r2SCAN + SOC predicts that p-type transport in Al4 Ba1 S7 (space group Pmn21, orthorhombic) has a thermopower at 900 K for a doping level of 1e+18 cm⁻³ of 727 uV/K, a thermopower at 900 K for a doping level of 1e+19 cm⁻³ of 528 uV/K, a thermopower at 900 K for a doping level of 1e+20 cm⁻³ of 331 uV/K and a thermopower at 900 K for a doping level of 1e+21 cm⁻³ of 140 uV/K. HSE06 + SOC gives electrons in the conduction band of Mg1 O4 Sn1 Zn1 (space group Imma, orthorhombic) a thermopower at 900 K for a doping level of 1e+18 cm⁻³ of -478 uV/K, a thermopower at 900 K for a doping level of 1e+19 cm⁻³ of -283 uV/K and a thermopower at 900 K for a doping level of 1e+20 cm⁻³ of -114 uV/K. r2SCAN + SOC gives electrons in α-Na2PtO3 (space group C2/c) a thermopower at 900 K for a doping level of 1e+18 cm⁻³ of -763 uV/K, a thermopower at 900 K for a doping level of 1e+19 cm⁻³ of -565 uV/K, a thermopower at 900 K for a doping level of 1e+20 cm⁻³ of -367 uV/K and a thermopower at 900 K for a doping level of 1e+21 cm⁻³ of -175 uV/K. r2SCAN + SOC gives electrons in the conduction band of Fe1 P4 Si4 (space group P1, triclinic) (remark: The undoped crystal's own electrons and holes change the coefficient by 10 μV/K or more up to 10¹⁸ per cm³ at 900 K, and the second set's often at heavier doping and lower temperature too. Those values hang on the gap, and on giving electrons and holes the same relaxation time. r2SCAN usually makes a gap too narrow. HSE06 gives these bands a gap of 1.76 eV) a thermopower at 900 K for a doping level of 1e+18 cm⁻³ of -689 uV/K, a thermopower at 900 K for a doping level of 1e+19 cm⁻³ of -507 uV/K, a thermopower at 900 K for a doping level of 1e+20 cm⁻³ of -312 uV/K and a thermopower at 900 K for a doping level of 1e+21 cm⁻³ of -142 uV/K. HSE06 + SOC gives holes in SrGaAlS4 (space group P4/nbm) a thermopower at 900 K for a doping level of 1e+18 cm⁻³ of 753 uV/K, a thermopower at 900 K for a doping level of 1e+19 cm⁻³ of 555 uV/K, a thermopower at 900 K for a doping level of 1e+20 cm⁻³ of 357 uV/K and a thermopower at 900 K for a doping level of 1e+21 cm⁻³ of 163 uV/K. HSE06 + SOC predicts that p-type transport in lithia (space group P42/mnm, tetragonal) has a thermopower at 900 K for a doping level of 1e+18 cm⁻³ of 780 uV/K, a thermopower at 900 K for a doping level of 1e+19 cm⁻³ of 582 uV/K, a thermopower at 900 K for a doping level of 1e+20 cm⁻³ of 386 uV/K and a thermopower at 900 K for a doping level of 1e+21 cm⁻³ of 207 uV/K. HSE06 + SOC gives electrons in orthorhombic Ca2Si (space group Pnma) a thermopower at 900 K for a doping level of 1e+18 cm⁻³ of -383 uV/K, a thermopower at 900 K for a doping level of 1e+19 cm⁻³ of -396 uV/K, a thermopower at 900 K for a doping level of 1e+20 cm⁻³ of -229 uV/K and a thermopower at 900 K for a doping level of 1e+21 cm⁻³ of -107 uV/K. HSE06 + SOC gives p-type transport in Ga1 S3 Si1 (space group P-31m, trigonal) a thermopower at 900 K for a doping level of 1e+18 cm⁻³ of 760 uV/K, a thermopower at 900 K for a doping level of 1e+19 cm⁻³ of 561 uV/K, a thermopower at 900 K for a doping level of 1e+20 cm⁻³ of 362 uV/K and a thermopower at 900 K for a doping level of 1e+21 cm⁻³ of 162 uV/K. r2SCAN + SOC predicts that electrons in HfSnO3 (space group R-3) has a thermopower at 900 K for a doping level of 1e+18 cm⁻³ of -767 uV/K, a thermopower at 900 K for a doping level of 1e+19 cm⁻³ of -568 uV/K, a thermopower at 900 K for a doping level of 1e+20 cm⁻³ of -370 uV/K and a thermopower at 900 K for a doping level of 1e+21 cm⁻³ of -171 uV/K. r2SCAN + SOC gives electrons in the conduction band of Co1 In3 (space group P42/mnm, tetragonal) (remark: The undoped crystal's own electrons and holes change the coefficient by 10 μV/K or more up to 10²¹ per cm³ at 300 K, up to 10²¹ at 600 K and up to 10²¹ at 900 K, and the second set's often at heavier doping and lower temperature too. Those values hang on the overlap, and on giving electrons and holes the same relaxation time) a thermopower at 900 K for a doping level of 1e+18 cm⁻³ of -44 uV/K, a thermopower at 900 K for a doping level of 1e+19 cm⁻³ of -44 uV/K, a thermopower at 900 K for a doping level of 1e+20 cm⁻³ of -44 uV/K and a thermopower at 900 K for a doping level of 1e+21 cm⁻³ of -49 uV/K. r2SCAN + SOC predicts that electrons in the conduction band of caesium metaborate (space group R-3c, rhombohedral) has a thermopower at 900 K for a doping level of 1e+18 cm⁻³ of -557 uV/K, a thermopower at 900 K for a doping level of 1e+19 cm⁻³ of -360 uV/K and a thermopower at 900 K for a doping level of 1e+20 cm⁻³ of -175 uV/K. HSE06 + SOC gives electrons in the conduction band of Ca1 N2 Zr1 (space group R-3m, rhombohedral) a thermopower at 900 K for a doping level of 1e+18 cm⁻³ of -617 uV/K, a thermopower at 900 K for a doping level of 1e+19 cm⁻³ of -419 uV/K, a thermopower at 900 K for a doping level of 1e+20 cm⁻³ of -228 uV/K and a thermopower at 900 K for a doping level of 1e+21 cm⁻³ of -79 uV/K. r2SCAN + SOC predicts that holes in half-Heusler HfIrBi (space group F-43m) (remark: The undoped crystal's own electrons and holes change the coefficient by 10 μV/K or more up to 10¹⁹ per cm³ at 300 K, up to 10²⁰ at 600 K and up to 10²⁰ at 900 K, and the second set's often at heavier doping and lower temperature too. Those values, of which some even have their sign reversed, hang on the gap, and on giving electrons and holes the same relaxation time. HSE06 gives these bands no gap) has a thermopower at 900 K for a doping level of 1e+18 cm⁻³ of -15 uV/K, a thermopower at 900 K for a doping level of 1e+19 cm⁻³ of 9 uV/K, a thermopower at 900 K for a doping level of 1e+20 cm⁻³ of 162 uV/K and a thermopower at 900 K for a doping level of 1e+21 cm⁻³ of 126 uV/K. HSE06 + SOC gives p-type transport in Ag2 O4 Si1 Zn1 (space group Pc, monoclinic) a thermopower at 900 K for a doping level of 1e+18 cm⁻³ of 854 uV/K, a thermopower at 900 K for a doping level of 1e+19 cm⁻³ of 656 uV/K, a thermopower at 900 K for a doping level of 1e+20 cm⁻³ of 458 uV/K and a thermopower at 900 K for a doping level of 1e+21 cm⁻³ of 259 uV/K. r2SCAN + SOC predicts that electrons in the conduction band of O6 Rh1 Sc1 Sr3 (space group R-3c, rhombohedral) (remark: The electrons are so heavy that they may hop rather than move in bands, which the calculation assumes) has a thermopower at 900 K for a doping level of 1e+18 cm⁻³ of -874 uV/K, a thermopower at 900 K for a doping level of 1e+19 cm⁻³ of -676 uV/K, a thermopower at 900 K for a doping level of 1e+20 cm⁻³ of -478 uV/K and a thermopower at 900 K for a doping level of 1e+21 cm⁻³ of -278 uV/K. HSE06 + SOC gives electrons in the conduction band of Al2 C3 N6 (space group R-3c, rhombohedral) a thermopower at 900 K for a doping level of 1e+18 cm⁻³ of -638 uV/K, a thermopower at 900 K for a doping level of 1e+19 cm⁻³ of -440 uV/K, a thermopower at 900 K for a doping level of 1e+20 cm⁻³ of -249 uV/K and a thermopower at 900 K for a doping level of 1e+21 cm⁻³ of -102 uV/K.